Calculated properties

Compound; Symmetry; Theory; Remark; Formation enthalpy [eV/atom]
Ga2NP; R3m; r2SCAN+SOC; -; -0.31
Zr3NiAuCuAl3; P-6; DFT (PBEsol); -; -0.62
Y2SiSe; P4/mmm; DFT-LDA; -; -1.42
Sn4ZrS9Te; P3m1; DFT-LDA; doubtful: it includes the strain energy of another functional's geometry; -0.69